First-principles data

HSE06 hybrid DFT run on strontium europium gold antimonide (SrEuAuSb) (space group No. 216) finished: calculated band gap = 0.52 eV
r2SCAN+rVV10 run on BPSe4 (space group No. 16) finished: electrons per atom (filled shells, B 2p) = 2.3, electrons per atom (filled shells, P 3p) = 2.9, electrons per atom (filled shells, Se 4p) = 4.2, band centre from the valence band top (filled shells, Se 4p) = -2.86 eV
r2SCAN meta-GGA run on La-Sc-Pt-Zn compound LaScPt2Zn (space group No. 119) finished: electrons per atom (filled shells, La 5d) = 2.2, band centre from the Fermi level (filled shells, La 5d) = -2.76 eV, electrons per atom (filled shells, La 4f) = 0.2, band centre from the Fermi level (filled shells, La 4f) = -2.39 eV, electrons per atom (filled shells, Sc 3d) = 1.9, band centre from the Fermi level (filled shells, Sc 3d) = -2.60 eV
r2SCAN+rVV10 run on Bi2O2Se (space group No. 15) finished: field gradient Vzz (Bi) = -26.4 ×10²¹ V/m², field gradient's asymmetry (Bi) = 0.35, quadrupole coupling size (Bi) = 270 MHz, highest NQR line (Bi) = 44.5 MHz, field gradient Vzz (O) = -5.82 ×10²¹ V/m², field gradient's asymmetry (O) = 0.32
r2SCAN+rVV10 run on InGa2As3 (space group Cc) finished: hole mass (at 7° from the normal to the ab plane) = 0.30 m_e, hole mass (at 7° from a) = 0.43 m_e, hole mass (along b) = 0.54 m_e
r2SCAN meta-GGA run on yttrium rhodium germanide (YRh4Ge2) (space group No. 62) (remark: metallic, and in good metals electrons carry most of the heat) finished: electronic thermal conductivity by Wiedemann Franz at 300 K (PBEsol) = 9.8 W/(m K), bulk over shear modulus = 2.84, longitudinal sound speed = 5.23 km/s, transverse sound speed = 2.56 km/s, mean sound speed = 2.88 km/s, Debye temperature = 343 K, minimum lattice thermal conductivity = 0.93 W/(m K)
r2SCAN+U run on Ba2CuOsO6 (space group I4/mmm) finished: quadrupole coupling size (Cu) = 100 MHz, highest NQR line (Cu) = 50.2 MHz
r2SCAN meta-GGA run on Rb2PaO4 (space group I4/mmm) finished: plasma frequency = 1.11 eV, rms Fermi velocity = 2.04 ×10⁵ m/s, resistivity times mean free path = 87.9 ×10⁻¹⁶ Ω m², lowest plasma frequency = 0.13 eV, highest plasma frequency = 1.36 eV, resistivity times mean free path along best axis = 58.9 ×10⁻¹⁶ Ω m²
r2SCAN meta-GGA run on Y-Fe-Co compound YFe2Co (space group No. 166) finished: states at the Fermi level per eV per atom of its element (Y 4d) = 0.40, states at the Fermi level per eV per atom of its element (Fe 3d) = 0.36, states at the Fermi level per eV per atom of its element (Co 3d) = 0.29
r2SCAN meta-GGA run on lanthanum silver carbide (La6Ag2C) (space group No. 14) finished: mean Bader basin volume (La) = 30.5 Å³, mean Bader basin volume (Ag) = 37.0 Å³, mean Bader basin volume (C) = 17.7 Å³
r2SCAN meta-GGA run on Sc5As2Se (space group No. 62) finished: electrons per atom (filled shells, Sc 3d) = 2.0, band centre from the Fermi level (filled shells, Sc 3d) = -1.90 eV, electrons per atom (filled shells, As 4s) = 1.6, band centre from the Fermi level (filled shells, As 4s) = -11.63 eV, electrons per atom (filled shells, As 4p) = 4.1, band centre from the Fermi level (filled shells, As 4p) = -3.60 eV
r2SCAN meta-GGA run on Ca-Ir-Zn compound Ca3IrZn2 (space group No. 62), iridium-193 Mössbauer spectra finished: isomer shift against Ir metal (Ir) = 1.63 mm/s
r2SCAN meta-GGA run on palladium gallium antimonide (Pd8GaSb2) (space group No. 12) finished: formation energy = -0.45 eV per atom
r2SCAN+rVV10 run on PdSeBr2 (space group No. 2) finished: field gradient Vzz (Se) = 42.4 ×10²¹ V/m², field gradient's asymmetry (Se) = 0.09
r2SCAN+rVV10 run on potassium mercury fluoride (KHgF) (space group No. 129) finished: electron effective mass = 0.37 electron masses
r2SCAN meta-GGA run on Hf-Ni-Ag compound Hf2Ni2Ag (space group No. 127) finished: plasma frequency = 3.82 eV, rms Fermi velocity = 3.80 ×10⁵ m/s, resistivity times mean free path = 13.6 ×10⁻¹⁶ Ω m², lowest plasma frequency = 3.29 eV, highest plasma frequency = 4.70 eV, resistivity times mean free path along best axis = 9.85 ×10⁻¹⁶ Ω m²
r2SCAN meta-GGA run on Mn-Ni-Pd compound MnNi2Pd (space group No. 123) finished: unscreened plasma energy of free electrons = 5.90 eV, least unscreened plasma energy over polarisations = 5.82 eV, lowest plasmon = 10.12 eV, sunlight absorbed by an opaque piece = 38 %, daylight through a 10 nm film = 16 %, width of hyperbolic range = 0.00 eV
r2SCAN+U shifted to the HSE06 gap run on Ce2NCl2F (space group Ibam) finished: refractive index at long wavelengths = 2.00, electronic permittivity = 3.98, refractive index at 589 nm = 2.04, birefringence at long wavelengths = 0.063, birefringence at 589 nm = 0.074, Abbe number = 33
r2SCAN meta-GGA run on CaSO3 (space group No. 11) finished: bulk over shear modulus = 2.13, longitudinal sound speed = 6.07 km/s, transverse sound speed = 3.26 km/s, mean sound speed = 3.64 km/s, Debye temperature = 467 K, minimum lattice thermal conductivity = 1.3 W/(m K)
r2SCAN meta-GGA run on Pa-Pt-Zn compound PaPt2Zn (space group No. 166) finished: formation energy = -0.93 eV per atom
r2SCAN meta-GGA run on Ba-Pd-Au compound Ba2Pd2Au15 (space group No. 166) finished: mean interband ε2 from 800 to 2500 nm = 30
HSE06 hybrid DFT run on P4ON6 (space group Pnnm) finished: calculated band gap = 6.02 eV
r2SCAN meta-GGA run on Y2ZrRhPt2Zn3 (space group No. 38) finished: shear modulus = 32.9 GPa, Young's modulus = 90.4 GPa, Poisson ratio = 0.37, density = 9.48 g/cm³, hydrostatic bulk modulus = 119 GPa, universal anisotropy index = 0.71
HSE06 hybrid DFT run on cubic perovskite PbMnO3 finished: sizes of the largest moments within atomic spheres (Mn) = 2.71 μB
r2SCAN meta-GGA run on Ba-Al-Sn compound Ba3Al2Sn4 (space group No. 12) finished: elastic constant (C44) = 23.9 GPa, elastic constant (C55) = 20.3 GPa, elastic constant (C66) = 36.0 GPa, elastic constant (C15) = 2.3 GPa, elastic constant (C25) = -1.5 GPa, elastic constant (C35) = -6.3 GPa
r2SCAN meta-GGA run on Ti-Ta-Ni-Au compound TiTaNiAu (space group No. 99) finished: mean Bader charge (Ti) = 1.29 e, mean Bader charge (Ta) = 0.37 e, mean Bader charge (Ni) = -0.55 e, mean Bader charge (Au) = -1.11 e
r2SCAN meta-GGA run on LaNiRhGaSb (space group P4/nmm) finished: interband ε2 (0.5 eV) = 42, interband ε2 (0.75 eV) = 48, interband ε2 (1 eV) = 30, interband ε2 (1.25 eV) = 19, interband ε2 (1.5 eV) = 18, interband ε2 (2 eV) = 17
r2SCAN meta-GGA run on YRuAsO (space group No. 129) finished: states at the Fermi level = 0.23 per eV per atom
r2SCAN+U run on Li3W(PO4)2 (space group No. 12) finished: electron mass (normal to the bc plane) = 2.5 m_e, electron mass (along b) = 2.6 m_e, electron mass (along c) = 5.7 m_e
HSE06 hybrid DFT run on Pb4InSb3O13 (space group No. 160) finished: calculated least direct gap = 2.70 eV, calculated band gap with spin-orbit coupling = 2.25 eV, calculated least direct gap with spin-orbit coupling = 2.58 eV
r2SCAN meta-GGA run on TiPd2Pt5 (space group Pbam) finished: states at Fermi level with spin-orbit coupling = 0.84 per eV per atom
r2SCAN+rVV10 run on rubidium calcium chloride (RbCaCl3) (space group No. 140) finished: quadrupole coupling size (Ca) = 0.484 MHz, highest NQR line (Ca) = 0.104 MHz